Computed values

When the removal of one surface atom as GeO(g) on Ge(111), with one Cl on each top Ge atom, after adsorbing 2.4 O per nm² (1.25 nm² cell) is calculated with rev-vdW-DF2//r2SCAN+rVV10 (remark: not checked against measurements; a rebuilt layer, which a real surface needn't reach; an upper bound), the energy cost of removal at the easiest site found, with any ligands abstracted from the surface is 1.75 eV.